Calculated properties

With r²SCAN+rVV10 with PBEsol's Born charges and ε∞, we obtain for rutile TiO2 with 2 Al for Ti and 1 O vacancy in 16 formula units (lowest arrangement found, (110) film clamped to the lattice of IrO2, space group Cm, the ideal rutile cell's axes a ≤ b, single domain at 0 K and fixed strain) (remark: this method missed its lab check; the rutile cell can't hold a distortion that may lower it; for one orientation of the dopants; the cell is polar, so this may be a frozen ferroelectric's response; undoped rutile TiO2 comes out much too soft) a ΔD/(ε_0 ΔE) normal to the film between E = ±1 MV/cm of 49.8, an out-of-plane induced polarization at 1 MV/cm (stiffer sense) of 4.27 μC/cm2 and a stored energy density U (E = 1 MV/cm, out of plane, stiffer polarity) of 2.11 J/cm³. With GGA-PBEsol, we obtain for a (001)-oriented TiO₂/GeO₂ superlattice in the rutile structure (7 and 1 cation planes in turn, stress-free, space group C2/m, the ideal rutile cell's axes a ≤ b, single domain at 0 K and fixed strain) (remark: the same calculation in r2SCAN+rVV10 missed its lab check; undoped rutile TiO2 comes out much too soft) a dielectric constant perpendicular to the layers from a finite difference between ±1 MV/cm of 176, a dielectric polarisation induced along the layer normal by a 1 MV cm⁻¹ field of 15.50 μC/cm2 and an out-of-plane ESD at 1 MV/cm of 7.03 J/cm³. With r²SCAN+rVV10 with PBEsol's Born charges and ε∞, we obtain for rutile-type TiO₂ with 2 substitutional Ga on the Ti sublattice and 1 vacancy on the O sublattice per 8-formula-unit cell (lowest arrangement found, (110) film clamped to the lattice of MoO2, space group P1, the ideal rutile cell's axes a ≤ b, single domain at 0 K and fixed strain) (remark: this method missed its lab check; for one orientation of the dopants; the cell is polar, so this may be a frozen ferroelectric's response; undoped rutile TiO2 comes out much too soft) a ΔD/(ε_0 ΔE) normal to the film between E = ±1 MV/cm of 37.4, an out-of-plane induced polarization at 1 MV/cm (stiffer sense) of 3.15 μC/cm2 and a stored energy density U (E = 1 MV/cm, out of plane, stiffer polarity) of 1.56 J/cm³. With r²SCAN+rVV10 with PBEsol's Born charges and ε∞, we obtain for B1 MgO with 1 substitutional Be on the Mg sublattice per 16-formula-unit supercell ((001) film clamped to the lattice of NbN, space group Cm, pseudocubic axes a ≤ b, single domain at 0 K and fixed strain) (remark: not checked against measurements; r2SCAN+rVV10 misses the rise in permittivity seen in real (Be,Mg)O films) a ΔD/(ε_0 ΔE) normal to the film between E = ±1 MV/cm of 7.26, an out-of-plane induced polarization at 1 MV/cm (stiffer sense) of 0.55 μC/cm2 and a stored energy density U (E = 1 MV/cm, out of plane, stiffer polarity) of 0.28 J/cm³. Calculations on an anatase TiO₂ supercell of 16 formula units with 1 Ti replaced by Sc and 1 H added interstitially (lowest arrangement found, stress-free, space group Pm, the ideal anatase cell's axes a ≤ b, single domain at 0 K and fixed strain) with LDA (remark: the same calculation in r2SCAN+rVV10 missed its lab check) yield an ε_r along a between E = −1 and +1 MV/cm of 53.4, a field-induced polarization along a at 1 MV/cm (stiffer sense) of 4.63 μC/cm2, an a-axis stored energy density U at 1 MV/cm for the stiffer polarity of 2.30 J/cm³, a P_ind at 1 MV/cm along the more polarizable of +a and −a of 4.65 μC/cm2 and an energy storage density (ESD) at 1 MV/cm in the softer of the ±a directions of 2.32 J/cm³. Calculations on an anatase TiO₂ supercell of 16 formula units with 1 Ti replaced by Be and 2 H added interstitially (lowest arrangement found, stress-free, space group P1, the ideal anatase cell's axes a ≤ b, single domain at 0 K and fixed strain) with r²SCAN+rVV10 with PBEsol's Born charges and ε∞ (remark: this method missed its lab check) yield a large-signal permittivity along b over ±1 MV/cm of 58.7, a polarisation response to a 1 MV/cm field along b, in the less polarisable sense of 4.88 μC/cm2, a stored energy density U under an electric field of 1 MV/cm in the less polarizable sense along b of 2.40 J/cm³, an electric-field-induced polarisation under 1 MV/cm in the more polarisable sense of the b axis of 5.33 μC/cm2 and a W_st (1 MV/cm, E ∥ b, softer sense) of 2.69 J/cm³. With GGA-PBEsol, we obtain for a (100) superlattice of rutile TiO2 and GeO2 (5 and 1 cation planes in turn, stress-free, space group P2/m, the ideal rutile cell's axes, single domain at 0 K and fixed strain) (remark: the same calculation in r2SCAN+rVV10 missed its lab check; undoped rutile TiO2 comes out much too soft) a dielectric constant perpendicular to the layers from a finite difference between ±1 MV/cm of 77.8, a dielectric polarisation induced along the layer normal by a 1 MV cm⁻¹ field of 6.80 μC/cm2 and an out-of-plane ESD at 1 MV/cm of 3.38 J/cm³. With GGA-PBEsol, we obtain for perovskite CaTiO₃ with 1 Ca replaced by Y and 1 Ti by Al in a supercell of 8 formula units (one quasi-random cell, stress-free, space group P1, pseudocubic axes a ≤ b ≤ c, single domain at 0 K and fixed strain) (remark: the same calculation in r2SCAN+rVV10 missed its lab check; the cell is polar, so this may be a frozen ferroelectric's response; r2SCAN+rVV10 overestimates undoped CaTiO3's permittivity) an ε_r along a between E = −1 and +1 MV/cm of 112, a field-induced polarization along a at 1 MV/cm (stiffer sense) of 9.41 μC/cm2, an a-axis stored energy density U at 1 MV/cm for the stiffer polarity of 4.03 J/cm³, a P_ind at 1 MV/cm along the more polarizable of +a and −a of 10.31 μC/cm2 and an energy storage density (ESD) at 1 MV/cm in the softer of the ±a directions of 4.32 J/cm³.